[PBEsol] ordered In0.4Al0.6P (R3m, rhombohedral): lattice parameter a = 3.981 Å, c-axis lattice parameter = 48.85 Å, density = 3.458 g/cm^3, mean nearest-neighbor separation = 2.408 Å, shortest interatomic distance = 2.354 Å
[HISS] (11-20) Ti2PtNiAl2 surface (P-6m2, hexagonal), 6.5 Å film (remark: doubtful: it includes the strain energy of another functional's geometry): surface energy = 2.23 J m-2
[HISS] MnNiF6 (R-3, rhombohedral): theoretical VBM–CBM gap = 4.43 eV
[r2SCAN] K2CdAsH (P21/m), neutral H vacancy, 30-atom cell: net magnetic moment of the simulation cell (spin only) = 1 μB
[PBEsol] Na2CaSnBr6 (R3, rhombohedral), neutral missing Na atom (V_Na) (site 1 of 2), 30-atom cell: net magnetic moment of the simulation cell (spin only) = 0.996 μB, maximum atom-resolved spin moment = 0.248 μB
[HSE06] HfZrWTiTe8 (C2, monoclinic): theoretical VBM–CBM gap = 0.00 eV
[HSE06+D3(BJ)] Ge3As2P (C2/m, monoclinic), neutral Li interstitial defect (Li_i), 36-atom cell: theoretical largest energy gap near the Fermi level = 0.919 eV, theoretical occupied-unoccupied gap = 0.000 eV
[PET-OMat-S (machine-learned potential)] Sc3RhCo2Ge3 (Amm2): formation enthalpy = -0.78 eV atom⁻¹
[PBEsol] GdV2O4 (I4_1/amd, tetragonal), La atom occupying a Gd lattice site (La_Gd), 1 in 4 (remark: not the ground state): energy of substitution = 0.47 eV
[HSE06] MgIrNiGa (F-43m, cubic): electronic DOS in a window of about ±0.4 eV centered on the Fermi energy = 0.316 states/eV per atom
[r2SCAN] Ta2Mn3Ge (R-3m, rhombohedral), Mo atom occupying a Ta lattice site (Mo_Ta), 1 in 8: electronic DOS in a window of about ±0.4 eV centered on the Fermi energy = 0.749 states/eV per atom, spin polarization near the Fermi level = 13.82 %, net magnetic moment of the simulation cell (spin only) = 18.23 μB, maximum atom-resolved spin moment = 2.004 μB
[r2SCAN] (100) CoSi surface (P2_1/c, monoclinic), 7.6 Å film: electronic DOS in a window of about ±0.2 eV centered on the Fermi energy = 0.456 states/eV per atom
[SCAN] Ba2SiTe4 (Ama2) (remark: doubtful): m_h* (harmonic average over directions) = 1.398 m_0
[PBEsol] MgCN2 (Pnma), (010) surface, 4.9 Å film: CBM depth below vacuum = 1.89 eV
[r2SCAN+D3(BJ)] VPtS4 (C2/m, monoclinic): formation enthalpy = -0.78 eV atom⁻¹
[r2SCAN] PtN2 (Pa-3, cubic), Sc atom occupying a Pt lattice site (Sc_Pt), 1 in 8: energy of substitution = -2.71 eV
[r2SCAN+SOC] Ti3Sn (Pm-3m, cubic), Lu atom occupying a Ti lattice site (Lu_Ti), 1 in 24: energy of substitution = 0.38 eV
[PBEsol] PtZn3 (Pm-3m, cubic): electronic DOS in a window of about ±0.4 eV centered on the Fermi energy = 0.293 states/eV per atom
[GAM] ordered In0.8Ga0.2N (Imm2, orthorhombic), neutral H interstitial defect (H_i), 30-atom cell, from the pure elements (remark: doubtful: it includes the strain energy of another functional's geometry): formation energy E_f = 0.83 eV
[HSE06] Sc2HfNiCu2Al3 (Cm, monoclinic), neutral missing Sc atom (V_Sc), 27-atom cell, from the pure elements (remark: doubtful: it includes the strain energy of another functional's geometry): formation energy E_f = 3.34 eV
[optPBE-vdW] (11-20) LaCoPoO6 surface (P312, trigonal), 5.2 Å film (remark: doubtful: it includes the strain energy of another functional's geometry): surface energy = 0.77 J m-2
[PBEsol] (10-10) Ba2CuZn surface (P6_3/mmc, hexagonal), 7.7 Å film: surface energy = 0.64 J m-2
[PBEsol+DMFT] Ta2Fe7NiRh2 (Pm, monoclinic), far pair: largest screened d-shell local moment in the paramagnetic phase = 1.259 μB, maximum instantaneous local moment of a d shell = 2.098 μB
[HSE06] (100) ZrNb2N surface (P4/nmm, tetragonal), 4.9 Å film: work function = 3.32 eV